{"compound": "thiogallate-type cadmium aluminum selenide", "method": "r2SCAN with independent particles and HSE06's gap", "high-frequency dielectric constant ε_∞ in the independent-particle approximation": 5.55, "Abbe number": 13.8, "spread of the absorption onset energy E_onset between polarisations [eV]": 0.02, "theoretical maximum solar cell efficiency for a film 500 nm thick [%]": 3.3, "abs. coeff. (589 nm) [per μm]": 0.00}
{"compound": "YScCl₃", "space_group": "C2/m, monoclinic", "method": "r2SCAN, of the electrons alone", "birefringence": 0.886, "optical index n": 2.567}
{"compound": "K₂TeS₂", "space_group": "Cmc2₁, orthorhombic", "method": "HSE06 hybrid DFT", "calculated E_gap [eV]": 1.75}
{"compound": "RbNa2Ag3P2", "space_group": "R-3m", "method": "optB86b-vdW", "crystal density [g/cc]": 4.58, "energy relative to competing phases [meV per atom]": 3}
{"compound": "Ga₄Al₂O₉", "space_group": "C2/m, monoclinic", "method": "r2SCAN meta-GGA", "E_f [eV atom⁻¹]": -2.49}
{"compound": "niobium trisulfide-I", "space_group": "P1̄, triclinic", "method": "r2SCAN meta-GGA", "r2SCAN electronic dielectric constant": 9.47}
{"compound": "ScCrB₄", "space_group": "Cmmm, orthorhombic", "method": "DFT-LDA", "R(58.4 nm) from TDDFT [%]": 27.3, "R(30.4 nm) from TDDFT [%]": 2.32, "absorption length at 58.4 nm (TDDFT) [nm]": 8.9, "absorption length at 30.4 nm (TDDFT) [nm]": 11.6}
{"compound": "Ca₃Re₂N₆", "space_group": "I4/mmm, tetragonal", "method": "r2SCAN meta-GGA", "electrical resistivity due to phonon scattering at 300 K in the direction of highest conductivity, calculated with r²SCAN [micro-ohm cm]": 55.88, "ρ_max/ρ_min over crystal directions in r2SCAN": 17.15, "r2SCAN electron-phonon resistivity at 77 K in the Ziman approximation [micro-ohm cm]": 12.21, "temperature coefficient of the phonon-limited resistivity at 300 K in r2SCAN [% per K]": 0.384, "Drude mean free time of electrons at 300 K from the r2SCAN functional [fs]": 3.6, "r2SCAN plasma frequency [eV]": 4.07}